Computed values

ZrZn2Sb (I-4m2) | HSE | formation energy from the elements: -0.4 eV atom⁻¹